DFT results

1. amorphous SiO2 with 4.1 OH per nm², reaction O-[C5H10F3Si]* + MoO2Cl2 → O-MoOCl2(O[C5H10F3Si])* at a full inhibitor layer of (dimethylamino)dimethyl(3,3,3-trifluoropropyl)silane (bound by SiMe2(C2H4CF3)(NMe2) + H* → SiC5H10F3* + C2H7N; 2.1 per nm²), less one molecule per cell,, 1.45 nm² cell, gas at 10 Pa: transition-state theory on rev-vdW-DF2//r2SCAN+rVV10 (remark: not checked against measurements; one patch of a glass that a learned potential made; the product can fall back, so it assumes a further step that takes 1 s; the slab has a lower form; with estimated vibrations) lg(r$_{net}$ / s⁻¹) per site, competing pathways excluded, T = 250 °C -11.9, lg(r$_{net}$ / s⁻¹) per site, competing pathways excluded, T = 400 °C -11.5, lg(r$_{net}$ / s⁻¹) per site, competing pathways excluded, T = 550 °C -12.1
2. 4H-SiC(0001) with 1 ML of H (one atop each surface Si), reaction Si-H* + MoF6 → Si-F* + MoHF5, in-plane cell area 0.98 nm², pressure of the gas 10 Pa: transition-state theory on r2SCAN+rVV10 (remark: this method missed its lab check on sticking probabilities; an electron probably moves on adsorption; on the hexagonally stacked one of this polytype's two terraces) lg(r$_{net}$ / s⁻¹) per site, competing pathways excluded, T = 150 °C -13.3, lg(r$_{net}$ / s⁻¹) per site, competing pathways excluded, T = 250 °C -10.8, lg(r$_{net}$ / s⁻¹) per site, competing pathways excluded, T = 350 °C -9.0, lg(r$_{net}$ / s⁻¹) per site, competing pathways excluded, T = 450 °C -7.7
3. pristine (100) surface of TiN, reaction Mo(CO)6 → Mo(CO)5* + CO* at a full inhibitor layer of thiophene (bound by thiophene → C4H3S* + ½ H2; 3.9 per nm²), less one molecule per cell,, in-plane cell area 1.78 nm², pressure of the gas 10 Pa: transition-state theory on rev-vdW-DF2//r2SCAN+rVV10 (remark: not checked against measurements; other bonds change too; the inhibitors move aside, over an unknown barrier; the product can fall back, so it assumes a further step that takes 1 s; with estimated vibrations) lg(r$_{net}$ / s⁻¹) per site, competing pathways excluded, T = 150 °C -8.5, lg(r$_{net}$ / s⁻¹) per site, competing pathways excluded, T = 250 °C -9.9, lg(r$_{net}$ / s⁻¹) per site, competing pathways excluded, T = 350 °C -10.8
4. a-Si$_{3}$N$_{4}$ with 4.3 NH$_{2}$/nm² and 4.3 NH/nm², reaction [C8H18O3P]* + Ru(tmm)(CO)3 → [C8H18O3P]Ru(tmm)(CO)2* + CO (Ru(tmm)(CO)3 = tricarbonyl(trimethylenemethane)ruthenium) at a full inhibitor layer of octylphosphonic acid (bound by OctPO3H2 + NH2* → PC8H18O3* + NH3; 4.3 per nm²), less one molecule per cell,, in-plane cell area 1.16 nm², pressure of the gas 10 Pa: transition-state theory on optB88-vdW//r2SCAN+rVV10 (remark: not checked against measurements; a lower path may exist; a structure isn't fully relaxed; energies may be too low, as the slab itself rearranged; from a constrained structure, not a true saddle; its edge-sharing tetrahedra may be unusually reactive; one patch of a glass that a learned potential made; the final products' energy is unknown; the reference layer relaxed to a lower form; the slab has a lower form; with estimated vibrations) lg(r$_{net}$ / s⁻¹) per site, competing pathways excluded, T = 150 °C -52.2, lg(r$_{net}$ / s⁻¹) per site, competing pathways excluded, T = 250 °C -42.3, lg(r$_{net}$ / s⁻¹) per site, competing pathways excluded, T = 350 °C -35.5
5. amorphous Al$_{2}$O$_{3}$ with 7.2 OH/nm², reaction MoF6 → MoF5* + F* at a full inhibitor layer of butylphosphonic acid (bound by BuPO3H2 + OH* → PC4H10O3* + H2O; 5.4 per nm²), less one molecule per cell,, in-plane cell area 1.11 nm², pressure of the gas 10 Pa: transition-state theory on HSE06-D3(BJ)//r2SCAN+rVV10 (remark: not checked against measurements; a higher saddle may lie on the way; an unconfirmed saddle; one patch of a glass that a learned potential made; the product can fall back, so it assumes a further step that takes 1 s; the reference layer relaxed to a lower form; the slab has a lower form; with estimated vibrations) lg(r$_{net}$ / s⁻¹) per site, competing pathways excluded, T = 250 °C -5.7
6. amorphous Ta2O5 with 4.7 OH per nm², reaction Mo(MeCp)(CO)2(NO) → Mo(MeCp)(CO)(NO)* + CO (Mo(MeCp)(CO)2(NO) = dicarbonyl(methylcyclopentadienyl)(nitrosyl)molybdenum), 1.27 nm² cell, gas at 10 Pa: transition-state theory on rev-vdW-DF2//r2SCAN+rVV10 (remark: this method missed its lab check on sticking probabilities; one patch of a glass that a learned potential made; other bonds change too; the slab has a lower form; with estimated vibrations) lg(r$_{net}$ / s⁻¹) per site, competing pathways excluded, T = 150 °C -8.1, lg(r$_{net}$ / s⁻¹) per site, competing pathways excluded, T = 250 °C -7.1, lg(r$_{net}$ / s⁻¹) per site, competing pathways excluded, T = 350 °C -6.4, lg(r$_{net}$ / s⁻¹) per site, competing pathways excluded, T = 450 °C -5.8
7. amorphous MoO$_{3}$ slab with a surface OH density of 4.1 per nm², modeling the native oxide on molybdenum, reaction C4H9S* + H2 → BuSH + H* at a full inhibitor layer of butanethiol (bound by BuSH + OH* → C4H9S* + H2O; 4.1 per nm²), in-plane cell area 1.46 nm², pressure of the gas 10 Pa: transition-state theory on r2SCAN+rVV10 (remark: this method missed its lab check on layers' densities and losses; a lower path may exist; one patch of a glass that a learned potential made; the loss may only thin the layer) lg(r$_{net}$ / s⁻¹) per site, competing pathways excluded, T = 150 °C -13.5, lg(r$_{net}$ / s⁻¹) per site, competing pathways excluded, T = 250 °C -10.4, lg(r$_{net}$ / s⁻¹) per site, competing pathways excluded, T = 350 °C -8.3, lg(r$_{net}$ / s⁻¹) per site, competing pathways excluded, T = 450 °C -6.8
8. clean Cu(111), reaction HfCl4 → HfCl4* (between the inhibitors) at a full inhibitor layer of phenylphosphonic acid (bound by PhPO3H2 → PC6H6O3* + ½ H2; 4.7 per nm²), less one molecule per cell,, in-plane cell area 1.48 nm², pressure of the gas 10 Pa: transition-state theory on rev-vdW-DF2//r2SCAN+rVV10 (remark: not checked against measurements; from a constrained structure, not a true saddle; the inhibitors move aside, over an unknown barrier; the top may be a constrained point on the way into the layer; with estimated vibrations) lg(r$_{net}$ / s⁻¹) per site, competing pathways excluded, T = 150 °C -1.4, lg(r$_{net}$ / s⁻¹) per site, competing pathways excluded, T = 250 °C -1.2, lg(r$_{net}$ / s⁻¹) per site, competing pathways excluded, T = 350 °C -1.1
9. clean Pt(111), reaction HfCl4 → HfCl3* + Cl* at a full inhibitor layer of butylphosphonic acid (bound by BuPO3H2 → PC4H10O3* + ½ H2; 4.8 per nm²), less one molecule per cell,, in-plane cell area 1.67 nm², pressure of the gas 10 Pa: transition-state theory on r2SCAN+rVV10 (remark: not checked against measurements; an unconfirmed saddle; the product can fall back, so it assumes a further step that takes 1 s; the reference layer relaxed to a lower form; with estimated vibrations) lg(r$_{net}$ / s⁻¹) per site, competing pathways excluded, T = 150 °C -2.1, lg(r$_{net}$ / s⁻¹) per site, competing pathways excluded, T = 250 °C -1.5, lg(r$_{net}$ / s⁻¹) per site, competing pathways excluded, T = 350 °C -1.1
10. disordered RuO$_{2}$ layer on Ru(0001), with 3.8 OH per nm² (a model of ruthenium's native oxide), reaction C4H9S* → C4H9* + S* at a full inhibitor layer of butanethiol (bound by BuSH + OH* → C4H9S* + H2O; 3.8 per nm²), in-plane cell area 1.57 nm²: transition-state theory on r2SCAN+rVV10 (remark: this method missed its lab check on layers' densities and losses; a structure isn't fully relaxed; its electronic state is in doubt; one patch of a glass that a learned potential made; the loss may only thin the layer; the product can fall back, so it assumes a further step that takes 1 s; the products may lie far above their lowest places; with estimated vibrations) lg(r$_{net}$ / s⁻¹) per site, competing pathways excluded, T = 150 °C -15.8, lg(r$_{net}$ / s⁻¹) per site, competing pathways excluded, T = 250 °C -12.8, lg(r$_{net}$ / s⁻¹) per site, competing pathways excluded, T = 350 °C -10.8, lg(r$_{net}$ / s⁻¹) per site, competing pathways excluded, T = 450 °C -9.3
11. amorphous HfO$_{2}$ with 6.7 OH/nm², reaction O-H* + Hf(NMe2)4 → O-Hf(NMe2)3* + HNMe2 (Hf(NMe2)4 = tetrakis(dimethylamido)hafnium) at a full inhibitor layer of benzotriazole (bound by benzotriazole + OH* → C6H4N3* + H2O; 4.2 per nm²), in-plane cell area 1.19 nm², pressure of the gas 10 Pa: transition-state theory on r2SCAN+rVV10 (remark: not checked against measurements; a higher saddle may lie on the way; a surface atom is drawn up, over an unknown barrier; an unconfirmed saddle; one patch of a glass that a learned potential made; with estimated vibrations) lg(r$_{net}$ / s⁻¹) per site, competing pathways excluded, T = 150 °C -36.3, lg(r$_{net}$ / s⁻¹) per site, competing pathways excluded, T = 250 °C -30.4, lg(r$_{net}$ / s⁻¹) per site, competing pathways excluded, T = 350 °C -26.4
12. w-CoO(0001) with a bridging OH density of 5.7 × 10¹⁴ cm⁻² (Co native oxide model), reaction Ru(PhEt)(Et-chd) → C16H21Ru* + H* (by C-H scission, and then H2O leaves to the gas, taking the surface's OH with it; Ru(PhEt)(Et-chd) = (1-ethyl-1,4-cyclohexadiene)(ethylbenzene)ruthenium), in-plane cell area 1.40 nm², pressure of the gas 10 Pa: transition-state theory on r2SCAN+rVV10 (remark: this method missed its lab check on sticking probabilities; a lower path may exist; an upper limit; crowded by its periodic images; with estimated vibrations) lg(r$_{net}$ / s⁻¹) per site, competing pathways excluded, T = 150 °C -7.3, lg(r$_{net}$ / s⁻¹) per site, competing pathways excluded, T = 250 °C -5.6, lg(r$_{net}$ / s⁻¹) per site, competing pathways excluded, T = 350 °C -4.4, lg(r$_{net}$ / s⁻¹) per site, competing pathways excluded, T = 450 °C -3.6
13. bare cubic TaN(100), distorted, reaction MoOCl4 → MoOCl3* + Cl*, 1.54 nm² cell, gas at 10 Pa: transition-state theory on rev-vdW-DF2//r2SCAN+rVV10 (remark: this method missed its lab check on sticking probabilities; a bond of the adsorbed molecule is much longer than in the gas; a structure isn't fully relaxed; its electronic state is in doubt; other bonds change too; the ideal slab's distortion is peculiar to this cell) lg(r$_{net}$ / s⁻¹) per site, competing pathways excluded, T = 150 °C 4.2, lg(r$_{net}$ / s⁻¹) per site, competing pathways excluded, T = 250 °C 4.1, lg(r$_{net}$ / s⁻¹) per site, competing pathways excluded, T = 350 °C 3.8, lg(r$_{net}$ / s⁻¹) per site, competing pathways excluded, T = 450 °C 3.4
14. Si(100)-(2×1):NH$_{2}$,H (one pair per dimer, NH$_{2}$ confined to one side of the dimer row), reaction Ru(dmbd)(CO)3 → Ru(dmbd)(CO)2* + CO (Ru(dmbd)(CO)3 = tricarbonyl(2,3-dimethylbutadiene)ruthenium), in-plane cell area 1.18 nm², pressure of the gas 10 Pa: transition-state theory on optB88-vdW//r2SCAN+rVV10 (remark: r2SCAN+rVV10 missed its lab check on sticking probabilities) lg(r$_{net}$ / s⁻¹) per site, competing pathways excluded, T = 150 °C -10.8, lg(r$_{net}$ / s⁻¹) per site, competing pathways excluded, T = 250 °C -8.9, lg(r$_{net}$ / s⁻¹) per site, competing pathways excluded, T = 350 °C -7.6, lg(r$_{net}$ / s⁻¹) per site, competing pathways excluded, T = 450 °C -6.6
15. clean W(110), reaction SiH(NMe2)3 → SiH(NMe2)2* + NMe2* (SiH(NMe2)3 = tris(dimethylamino)silane) at a full inhibitor layer of butanethiol (bound by BuSH → C4H9S* + ½ H2; 6.1 per nm²), in-plane cell area 1.48 nm², pressure of the gas 10 Pa: transition-state theory on r2SCAN+rVV10 (remark: not checked against measurements; from a constrained structure, not a true saddle; the final products' energy is unknown; with estimated vibrations) lg(r$_{net}$ / s⁻¹) per site, competing pathways excluded, T = 150 °C -112.3, lg(r$_{net}$ / s⁻¹) per site, competing pathways excluded, T = 250 °C -91.7, lg(r$_{net}$ / s⁻¹) per site, competing pathways excluded, T = 350 °C -77.6
16. clean Ru(0001), reaction Ru(tmm)(CO)3 → C7H5O3Ru* + H* (by C-H scission; Ru(tmm)(CO)3 = tricarbonyl(trimethylenemethane)ruthenium) at a full inhibitor layer of CF3C2H4SH (bound by CF3C2H4SH → C3H4SF3* + ½ H2; 5.7 per nm²), in-plane cell area 1.57 nm², pressure of the gas 10 Pa: transition-state theory on optB88-vdW//r2SCAN+rVV10 (remark: not checked against measurements; a surface atom is drawn up, over an unknown barrier; from a constrained structure, not a true saddle; the final products' energy is unknown; with estimated vibrations) lg(r$_{net}$ / s⁻¹) per site, competing pathways excluded, T = 150 °C -83.8, lg(r$_{net}$ / s⁻¹) per site, competing pathways excluded, T = 250 °C -68.0, lg(r$_{net}$ / s⁻¹) per site, competing pathways excluded, T = 350 °C -57.3